[SCAN] ordered Mg0.5Cd0.5SnP2 in I-4: CBM effective mass = 0.11 mₑ
[PET-MAD-S 1.6 (machine-learned potential)] WNb2C3 in Cm (remark: without LO-TO splitting): highest Γ-point phonon frequency = 610 1/cm
[HSE12] half-Heusler MgPtSn: lowest zone-center optical phonon frequency (negative if imaginary) = 143.1 1/cm
[optB86b-vdW] ordered In0.25Ga0.5Al0.25P in P-4m2, +1% (001) biaxial strain, out-of-plane dimension fixed: E_strain = 2.226 meV per atom, average of the two in-plane principal stresses (tension taken as positive) = 1.647 GPa
[r2SCAN meta-GGA] Lu2O2Te in P-3m1, under biaxial strain of -1% in the (10-10) plane: atomic volume = 18 Å³/atom
[r²SCAN+D4] Be4SO3 in P-43m: atomic volume = 9 Å³/atom
[HSE06 hybrid DFT] In2PTe in P4/mmm: mean density of states in a window of roughly ±0.4 eV centred on E_F = 0.216 states/eV per atom
[r²SCAN+rVV10] MgCdZnSe3 in P6_3mc: atomic volume = 26 Å³/atom
[DFT-LDA] ordered Mg0.2Cd0.2Zn0.6Te in R3m: E_f = -0.5 eV atom⁻¹
[DFT (PBEsol)] SrNiZn2 in R3m: E_f = -0.2 eV atom⁻¹
[HSE06 hybrid DFT] Fe4Al3 in I4/mmm: magnetic moment = 1.5 μB/atom
[HSE12s] Ti2TaBi in P4/mmm: lowest zone-center optical phonon frequency (negative if imaginary) = 104.4 1/cm